DFT results

When SrRuO4F (C2/m, #12) is calculated with HISS, the average volume per atom is 19.3 Å3/atom.

We ran MACE-MPA-0 (machine-learned potential) on CaCo2Si2 (I4/mmm, #139) (uniaxial strain ∥ [110]: +3%) (remark: without LO-TO splitting) and found that its highest phonon wavenumber at q = 0 (without LO–TO splitting) is 330 cm^-1.